We ran DFT (PBEsol) on W substituting for Zr in rock-salt ZrN (Fm-3m) (1 in 16) (remark: doubtful) and found that its density of electronic states g(E) within roughly 0.4 eV on either side of the Fermi level is 0.321 states/eV per atom.
When Br4 Cl2 Cs1 Rb1 Sn1 (I-4m2) is calculated with rev-vdW-DF2, the theoretical band gap Eg is 1.44 eV.
We ran DFT (r2SCAN) on a (110) film of Li (about 10 Å thick, with Ag for the outermost Li) and found that its density of electronic states g(E) within roughly 0.2 eV on either side of the Fermi level is 0.314 states/eV per atom.
We ran DFT (PBEsol) on the (010) surface of As1 In3 P1 Sb1 (Cm) (6.5 Å film) and found that its electron affinity is 4.57 eV.